TiCo<sub>7</sub> (Fm-3m) by DFT (r2SCAN) -> mean atomic volume 11.3 Å³/atom